Simulation summary

La8Rh2Ir3 in C2/m | r²SCAN | field gradient Vzz (Rh) -4.44 ×10²¹ V/m² | field gradient's asymmetry (Rh) 0.79
Y3Rh in Pnma | r²SCAN | nearest neighbours (Y–Rh) 2.74 Å
Ta2NbAl2 in P4/mbm | r²SCAN | resistivity times mean free path along worst axis 31.9 ×10⁻¹⁶ Ω m²
YCr6Si6 in Amm2 | r²SCAN (remark: metallic, and in good metals electrons carry most of the heat) | bulk over shear modulus 0.82 | longitudinal sound speed 6.74 km/s | transverse sound speed 4.60 km/s | mean sound speed 5.01 km/s | Debye temperature 617 K | minimum lattice thermal conductivity 1.5 W/(m K)